Ta<sub>11</sub>PtSi<sub>24</sub> in C2, monoclinic was studied in r2SCAN, where its total magnetic moment per atom equals 0.00 μ_B/atom. a (111)-oriented NaBC<sub>4</sub>N<sub>4</sub> surface in Fd-3m, cubic was studied in r2SCAN, where its surface formation energy equals 0.13 J m-2. Rh2CuZn3 in Cmmm was studied in r2SCAN+rVV10, where its ρ<sub>calc</sub> equals 9.98 g/cm3, its energy relative to competing phases equals -2 meV/atom, its cohesive energy equals 3.87 eV/atom and its DOS(E<sub>F</sub>) equals 0.17 per eV per atom. A neutral V vacancy in perovskite MnVO3 in Pnma was studied in r2SCAN+U, where its ΔM<sub>tot</sub> per vacancy equals 1 Bohr magnetons. Within r2SCAN, Ti2Ge in I4/mcm is found to have an average volume per atom of 16.1 Å³/atom. Within r2SCAN, a neutral vacancy on the Sn sublattice in MgRuSn<sub>2</sub> in Cmcm, orthorhombic (tin-rich environment) is found to have a ΔE<sub>f</sub> of 1.44 eV. Within PBEsol, Y<sub>2</sub>PtGe in P2<sub>1</sub>/m, monoclinic is found to have an average volume per atom of 22.2 Å³/atom. Within r2SCAN, Zr<sub>2</sub>BTe in P6<sub>3</sub>/mmc, hexagonal is found to have a G of 86 GPa and an E of 209 GPa. Within r2SCAN+rVV10, cubic perovskite BaNbO<sub>3</sub> is found to have a bulk modulus B of 190 GPa. Within r2SCAN, Mg<sub>2</sub>NbN<sub>3</sub> in Cmc2<sub>1</sub>, orthorhombic is found to have a total magnetic moment per atom of 0.00 μ_B/atom. CuSbTe in C2/m, monoclinic was studied in r2SCAN+rVV10, where its G equals 20 GPa and its E equals 52 GPa. Within r2SCAN, a (11-21)-oriented Fe2P-type Pt<sub>2</sub>Ge surface is found to have an energy of adsorption of CO (r²SCAN meta-GGA) of -1.833 eV. Within r2SCAN, Mg30CdZnO32 in P4/mmm is found to have a bulk modulus B of 167 GPa. Ta<sub>18</sub>HgGe<sub>11</sub> in C2, monoclinic was studied in r2SCAN, where its E<sub>form</sub> equals -0.27 eV/atom. a (111)-oriented Ti<sub>4</sub>TaIr<sub>3</sub> surface in Im-3m, cubic was studied in r2SCAN, where its surface formation energy equals 2.65 J m-2. Within HSE06, Be<sub>2</sub>PH in R-3m, rhombohedral is found to have a calculated band gap of 2.37 eV.